Boltzmann transport at a constant relaxation time (r2SCAN's bands fitted to HSE06's, with spin-orbit coupling) gives Cu2MoO4 in I-4, #82 (temperature: 900, bands: hse06, doping: 19) a S (p = 10¹⁹ cm⁻³, T = 900 K, constant τ) of 633 uV/K, a hole conductivity effective mass at 900 K and a carrier concentration of 10¹⁹ cm⁻³ of 6.51 m₀, a N_v*K* (p-type, 10¹⁹ cm⁻³, 900 K) of 0.6, a maximum p-type power factor at 900 K (τ = 10 fs) of 22.5 μW/(cm K²), a maximum p-type power factor along the best axis at 900 K (τ = 10 fs) of 23.3 μW/(cm K²) and a best-to-worst-axis S²σ ratio at 900 K, at the hole concentration that maximizes the best-axis S²σ of 1.1.
Boltzmann transport at a constant relaxation time (r2SCAN's bands fitted to HSE06's, with spin-orbit coupling) gives ordered Mg0.25Zn0.75Te in I-42m, #121 (temperature: 900, bands: hse06, doping: 19) a S (p = 10¹⁹ cm⁻³, T = 900 K, constant τ) of 430 uV/K, a hole conductivity effective mass at 900 K and a carrier concentration of 10¹⁹ cm⁻³ of 0.63 m₀, a N_v*K* (p-type, 10¹⁹ cm⁻³, 900 K) of 1.9, a maximum p-type power factor at 900 K (τ = 10 fs) of 33.4 μW/(cm K²), a maximum p-type power factor along the best axis at 900 K (τ = 10 fs) of 33.4 μW/(cm K²) and a best-to-worst-axis S²σ ratio at 900 K, at the hole concentration that maximizes the best-axis S²σ of 1.0.
Boltzmann transport at a constant relaxation time (r2SCAN's bands fitted to HSE06's, with spin-orbit coupling) gives Mg3BiSb5 in I212121, #24 (temperature: 900, bands: hse06, doping: 19) a S (p = 10¹⁹ cm⁻³, T = 900 K, constant τ) of 491 uV/K, a hole conductivity effective mass at 900 K and a carrier concentration of 10¹⁹ cm⁻³ of 0.82 m₀, a N_v*K* (p-type, 10¹⁹ cm⁻³, 900 K) of 2.5, a maximum p-type power factor at 900 K (τ = 10 fs) of 39.7 μW/(cm K²), a maximum p-type power factor along the best axis at 900 K (τ = 10 fs) of 48.9 μW/(cm K²) and a best-to-worst-axis S²σ ratio at 900 K, at the hole concentration that maximizes the best-axis S²σ of 1.8.
Boltzmann transport at a constant relaxation time (r2SCAN's bands fitted to HSE06's, with spin-orbit coupling) predicts that ordered SnTe0.5S0.5 in Pmn21, #31 (temperature: 900, bands: hse06, doping: 19) has a S (p = 10¹⁹ cm⁻³, T = 900 K, constant τ) of 353 uV/K, a hole conductivity effective mass at 900 K and a carrier concentration of 10¹⁹ cm⁻³ of 0.30 m₀, a N_v*K* (p-type, 10¹⁹ cm⁻³, 900 K) of 2.4, a maximum p-type power factor at 900 K (τ = 10 fs) of 23.5 μW/(cm K²), a maximum p-type power factor along the best axis at 900 K (τ = 10 fs) of 47.7 μW/(cm K²) and a best-to-worst-axis S²σ ratio at 900 K, at the hole concentration that maximizes the best-axis S²σ of 71.0.
Boltzmann transport at a constant relaxation time (r2SCAN's bands fitted to HSE06's, with spin-orbit coupling) predicts that Ag3AuIn2Ga2Te8 in P-4, #81 (temperature: 900, bands: hse06, doping: 19) has a S (p = 10¹⁹ cm⁻³, T = 900 K, constant τ) of 397 uV/K, a hole conductivity effective mass at 900 K and a carrier concentration of 10¹⁹ cm⁻³ of 0.56 m₀, a N_v*K* (p-type, 10¹⁹ cm⁻³, 900 K) of 1.5, a maximum p-type power factor at 900 K (τ = 10 fs) of 24.3 μW/(cm K²), a maximum p-type power factor along the best axis at 900 K (τ = 10 fs) of 27.0 μW/(cm K²) and a best-to-worst-axis S²σ ratio at 900 K, at the hole concentration that maximizes the best-axis S²σ of 1.4.
Boltzmann transport at a constant relaxation time (r2SCAN's bands fitted to HSE06's, with spin-orbit coupling) gives divanadium pentoxide in P42/mbc, #135 (temperature: 900, bands: hse06, doping: 19) a S (p = 10¹⁹ cm⁻³, T = 900 K, constant τ) of 573 uV/K, a hole conductivity effective mass at 900 K and a carrier concentration of 10¹⁹ cm⁻³ of 6.92 m₀, a N_v*K* (p-type, 10¹⁹ cm⁻³, 900 K) of 0.3, a maximum p-type power factor at 900 K (τ = 10 fs) of 10.9 μW/(cm K²), a maximum p-type power factor along the best axis at 900 K (τ = 10 fs) of 22.7 μW/(cm K²) and a best-to-worst-axis S²σ ratio at 900 K, at the hole concentration that maximizes the best-axis S²σ of 4.5.
Boltzmann transport at a constant relaxation time (r2SCAN's bands fitted to HSE06's, with spin-orbit coupling) predicts that Au3NbTe4 in P-43m, #215 (temperature: 900, bands: hse06, doping: 19) has a S (p = 10¹⁹ cm⁻³, T = 900 K, constant τ) of 389 uV/K, a hole conductivity effective mass at 900 K and a carrier concentration of 10¹⁹ cm⁻³ of 0.46 m₀, a N_v*K* (p-type, 10¹⁹ cm⁻³, 900 K) of 1.8, a maximum p-type power factor at 900 K (τ = 10 fs) of 42.4 μW/(cm K²), a maximum p-type power factor along the best axis at 900 K (τ = 10 fs) of 42.4 μW/(cm K²) and a best-to-worst-axis S²σ ratio at 900 K, at the hole concentration that maximizes the best-axis S²σ of 1.0.
Boltzmann transport at a constant relaxation time (r2SCAN's bands fitted to HSE06's, with spin-orbit coupling) gives Ag2AuGe2Si3P6 in I-42m (temperature: 900, bands: hse06, doping: 19) a S (p = 10¹⁹ cm⁻³, T = 900 K, constant τ) of 458 uV/K, a hole conductivity effective mass at 900 K and a carrier concentration of 10¹⁹ cm⁻³ of 0.70 m₀, a N_v*K* (p-type, 10¹⁹ cm⁻³, 900 K) of 3.9, a maximum p-type power factor at 900 K (τ = 10 fs) of 52.7 μW/(cm K²), a maximum p-type power factor along the best axis at 900 K (τ = 10 fs) of 56.2 μW/(cm K²) and a best-to-worst-axis S²σ ratio at 900 K, at the hole concentration that maximizes the best-axis S²σ of 1.2.
Boltzmann transport at a constant relaxation time (r2SCAN's bands fitted to HSE06's, with spin-orbit coupling) gives Pd3SnO8 in P21/c, #14 (temperature: 900, bands: hse06, doping: 19) a S (p = 10¹⁹ cm⁻³, T = 900 K, constant τ) of 697 uV/K, a hole conductivity effective mass at 900 K and a carrier concentration of 10¹⁹ cm⁻³ of 7.54 m₀, a N_v*K* (p-type, 10¹⁹ cm⁻³, 900 K) of 1.0, a maximum p-type power factor at 900 K (τ = 10 fs) of 33.3 μW/(cm K²), a maximum p-type power factor along the best axis at 900 K (τ = 10 fs) of 67.5 μW/(cm K²) and a best-to-worst-axis S²σ ratio at 900 K, at the hole concentration that maximizes the best-axis S²σ of 9.9.